First-principles data

an intermediate of the gas-phase ligand exchange Ga(C2H5)3 + Al(CH3)3 → Ga(C2H5)2(CH3) + Al(C2H5)(CH3)2, singlet, with both the old and the new bonds by PW6B95-D3(BJ)//ωB97X-D3(BJ) (remark: not checked against measurements) -> enthalpy change from the free reactants at 298 K -65.7 kJ mol⁻¹
the product complex of the gas-phase protolysis CoCp(CO)2 + HCl → CoCl(CO)2 + CpH, singlet by r2SCAN-D4//ωB97X-D3(BJ) (remark: not checked against measurements) -> enthalpy change from the free reactants at 298 K 10.3 kJ mol⁻¹
product complex for the gas-phase ligand-exchange reaction Ta(CH3)3Cl2 + BH3 → TaH(CH3)2Cl2 + BH2CH3, singlet spin state by r2SCAN-D4//ωB97X-D3(BJ) (remark: not checked against measurements) -> enthalpy change from the free reactants at 298 K -155.9 kJ mol⁻¹
reactant complex of the gas-phase addition MoO2(acac)2 + HCl → MoO(acac)2(OH)Cl, singlet; acac: acetylacetonate by PW6B95-D3(BJ)//ωB97X-D3(BJ) (remark: not checked against measurements) -> enthalpy change from the free reactants at 298 K -30.0 kJ mol⁻¹
product complex for the gas-phase ligand-exchange reaction MoOF4 + Al(CH3)3 → MoO(CH3)F3 + Al(CH3)2F, singlet spin state by ωB97M-V//ωB97X-D3(BJ) (ωB97X-V for some structures) (remark: not checked against measurements) -> enthalpy change from the free reactants at 298 K -192.4 kJ mol⁻¹
product complex (PC) of Si(OCH3)3(CH2CH2CH3)(g) + Si(O)(OSiH3)3(g) → Si(OCH3)3(CHCH2CH3)(g) + Si(OH)(OSiH3)3(g), doublet; second reactant: a molecular model of a non-bridging oxygen, which is an Si-O radical; surface modeled: silica by PBE0-D3(BJ)//ωB97X-D3(BJ) (remark: not checked against measurements) -> enthalpy change from the free reactants at 298 K -152.7 kJ mol⁻¹
the product complex of the gas-phase ligand exchange SiBr4 + AlCl3 → SiBr3Cl + AlBrCl2, singlet by ωB97M-V//ωB97X-D3(BJ) (remark: not checked against measurements) -> enthalpy change from the free reactants at 298 K -36.6 kJ mol⁻¹
an intermediate of the gas-phase ligand exchange TiF4 + AlH(CH3)2 → TiHF3 + Al(CH3)2F, singlet, with both the old and the new bonds by r2SCAN-D4//ωB97X-D3(BJ) (remark: not checked against measurements) -> enthalpy change from the free reactants at 298 K -101.9 kJ mol⁻¹
encounter complex in the gas-phase addition reaction of RuOF4 with H2O yielding Ru(OH)2F4, singlet spin state by ωB97M-V//ωB97X-D3(BJ) (ωB97X-V for some structures) (remark: not checked against measurements) -> enthalpy change from the free reactants at 298 K -49.9 kJ mol⁻¹
product complex of the gas-phase reaction HfCp2Cl2 + Si(NH2)3 → HfCp2Cl + SiCl(NH2)3, doublet; second reactant: a molecular model of a K centre, which is a threefold Si with an unpaired electron; surface modeled: silicon nitride by r2SCAN-D4//ωB97X-D3(BJ) (remark: not checked against measurements; strong spin-orbit coupling is left out) -> enthalpy change from the free reactants at 298 K -90.6 kJ mol⁻¹
entrance-channel complex of the gas-phase RuF5 + Si2H6 → RuHF4 + SiH3SiH2F exchange reaction, quartet state by PW6B95-D3(BJ)//ωB97X-D3(BJ) (remark: not checked against measurements) -> enthalpy change from the free reactants at 298 K -84.1 kJ mol⁻¹
the reactant complex of the gas-phase addition Ta((CH3)3CN)(N(CH3)2)3 + NH3 → Ta((CH3)3CNH)(N(CH3)2)3(NH2), singlet by PW6B95-D3(BJ)//ωB97X-D3(BJ) (remark: not checked against measurements) -> enthalpy change from the free reactants at 298 K -24.0 kJ mol⁻¹
intermediate complex in the ligand exchange ZrF4 + AlH3 → ZrHF3 + AlH2F in the gas phase, spin singlet, original and newly formed bonds coexisting by PW6B95-D3(BJ)//ωB97X-D3(BJ) (remark: not checked against measurements) -> enthalpy change from the free reactants at 298 K -111.6 kJ mol⁻¹
reactant complex of the gas-phase reaction Al(CH3CH(CH3)O)(CH3)2 + Si(OH)(OSiH3)3 → Al(OSi(OSiH3)3)(CH3)2 + CH3CH(CH3)OH, singlet; second reactant: a molecular model of a lone silanol; surface modeled: silica by PBE0-D3(BJ)//ωB97X-D3(BJ) (remark: not checked against measurements) -> enthalpy change from the free reactants at 298 K -96.4 kJ mol⁻¹
the product complex of the gas-phase abstraction TiCpCl3 + CH3 → TiCpCl2 + CH3Cl, doublet by PBE0-D3(BJ)//ωB97X-D3(BJ) (remark: not checked against measurements) -> enthalpy change from the free reactants at 298 K -45.4 kJ mol⁻¹
an intermediate of the gas-phase ligand exchange Mo(N(CH3)2)4 + Al(CH3)2Cl → Mo(N(CH3)2)3Cl + Al(N(CH3)2)(CH3)2, singlet, with both the old and the new bonds by r2SCAN-D4//ωB97X-D3(BJ) (remark: not checked against measurements) -> enthalpy change from the free reactants at 298 K -120.8 kJ mol⁻¹
the reactant complex of the gas-phase ligand exchange Pt(MeCp)(CH3)3 + BCl3 → Pt(MeCp)(CH3)2Cl + BCl2CH3, singlet by ωB97M-V//ωB97X-D3(BJ) (remark: not checked against measurements) -> enthalpy change from the free reactants at 298 K -52.5 kJ mol⁻¹
prereaction complex for the ligand exchange ScCl3(g) + SiH3N(CH3)2(g) → Sc(N(CH3)2)Cl2(g) + SiH3Cl(g), singlet spin state by PBE0-D3(BJ)//ωB97X-D3(BJ) (remark: not checked against measurements) -> enthalpy change from the free reactants at 298 K -151.1 kJ mol⁻¹
reactant complex of the gas-phase reaction HfCpCl3 + Si(OH)(OSiH3)3 → HfCp(OH)Cl2 + SiCl(OSiH3)3, singlet; second reactant: a molecular model of a lone silanol; surface modeled: silica by PW6B95-D3(BJ)//ωB97X-D3(BJ) (remark: not checked against measurements) -> enthalpy change from the free reactants at 298 K -68.5 kJ mol⁻¹
the reactant complex of the gas-phase ligand exchange Cu(Me-amd) + SiH2Cl2 → CuCl + SiH2ClN(C(CH3)(NCH3))(CH3), singlet; Me-amd: N,N'-dimethylacetamidinate by r2SCAN-D4//ωB97X-D3(BJ) (remark: not checked against measurements) -> enthalpy change from the free reactants at 298 K -129.7 kJ mol⁻¹
reactant complex of the gas-phase ligand exchange MoO2F2 + SiH3N(CH3)2 → MoO2(N(CH3)2)F + SiH3F, singlet spin state by PW6B95-D3(BJ)//ωB97X-D3(BJ) (remark: not checked against measurements) -> enthalpy change from the free reactants at 298 K -81.9 kJ mol⁻¹
intermediate complex in the ligand exchange NbCl5 + Al(CH3)3 → Nb(CH3)Cl4 + Al(CH3)2Cl in the gas phase, spin singlet, original and newly formed bonds coexisting by r2SCAN-D4//ωB97X-D3(BJ) (remark: not checked against measurements) -> enthalpy change from the free reactants at 298 K -75.0 kJ mol⁻¹
gas-phase GaF3 + Si2H6 silylation product complex before separation into Ga(SiH3)F2 and SiH3F, singlet spin state by PW6B95-D3(BJ)//ωB97X-D3(BJ) (remark: not checked against measurements) -> enthalpy change from the free reactants at 298 K -137.9 kJ mol⁻¹
the reactant complex of the gas-phase abstraction IrCl(CO)3 + H → Ir(CO)3 + HCl, doublet by PBE0-D3(BJ)//ωB97X-D3(BJ) (remark: not checked against measurements; strong spin-orbit coupling is left out) -> enthalpy change from the free reactants at 298 K -151.1 kJ mol⁻¹